Within rev-vdW-DF2, a 5-layer stack of MoS2 in AbA BaB CbC BcB CbC stacking (sites lettered from the bottom, anions in capitals) (remark: not checked against measurements) is found to have a lattice constant a (taken from the isolated layer and kept fixed) of 3.163 Å, a per-interface interlayer cohesive energy of 22.74 meV Å⁻², a Δφ (electrostatic potential in vacuum, above minus below) of 63.3 mV and an out-of-plane 2D polarisation (positive upwards) of 0.560 pC/m.

a vdW stack of 4 MoSe₂ monolayers in AbA/CaC/AbA/BcB registry (anion positions in capital letters, lowest atomic plane first) was studied in optB86b-vdW (remark: not checked against measurements), where its lattice constant a (taken from the isolated layer and kept fixed) equals 3.291 Å, its per-interface interlayer cohesive energy equals 24.97 meV Å⁻², its Δφ (electrostatic potential in vacuum, above minus below) equals -52.3 mV and its out-of-plane 2D polarisation (positive upwards) equals -0.463 pC/m.

Within LDA, a 3-layer stack of BN in Ab Ca Ac stacking (anion positions in capital letters, lowest atomic plane first) (remark: not checked against measurements) is found to have a lattice constant a (taken from the isolated layer and kept fixed) of 2.489 Å, a Δφ (electrostatic potential in vacuum, above minus below) of -151.3 mV and an out-of-plane 2D polarisation (positive upwards) of -1.340 pC/m.

a WSe₂/MoSe₂/WSe₂ trilayer with AbA CaC AcA stacking (bottom to top) (stacking listed bottom to top, anions in uppercase, layers strained to a common in-plane lattice constant) was studied in r2SCAN+rVV10 (remark: not checked against measurements), where its a equals 3.303 Å, its isotropic in-plane strain imposed on the WSe₂ layer equals -0.01 %, its isotropic in-plane strain imposed on the MoSe₂ layer equals 0.02 %, its per-interface interlayer cohesive energy equals 21.89 meV Å⁻², its Δφ (electrostatic potential in vacuum, above minus below) equals 47.9 mV and its out-of-plane 2D polarisation (positive upwards) equals 0.424 pC/m.

Within rev-vdW-DF2, a 5-layer stack of WSe2 in AbA BcB CaC AcA CaC stacking (anion positions in capital letters, lowest atomic plane first) (remark: not checked against measurements) is found to have a lattice constant a (taken from the isolated layer and kept fixed) of 3.299 Å, a per-interface interlayer cohesive energy of 22.80 meV Å⁻², a Δφ (electrostatic potential in vacuum, above minus below) of -106.6 mV and an out-of-plane 2D polarisation (positive upwards) of -0.944 pC/m.

a 5-layer stack of WS2 in AbA BcB AbA BcB CaC stacking (anion positions in capital letters, lowest atomic plane first) was studied in r2SCAN+rVV10, where its lattice constant a (taken from the isolated layer and kept fixed) equals 3.173 Å, its Δφ (electrostatic potential in vacuum, above minus below) equals -108.2 mV and its out-of-plane 2D polarisation (positive upwards) equals -0.958 pC/m.

a stack of α-In2Se3 (fourfold side down), α-In2Se3 (fourfold side down) and α-In2Se3 (fourfold side up) (bottom to top) in AbBcA CbBaC AcBbA stacking (anion positions in capital letters, lowest atomic plane first) was studied in LDA (remark: not checked against measurements), where its lattice constant a (taken from the isolated layer and kept fixed) equals 3.982 Å.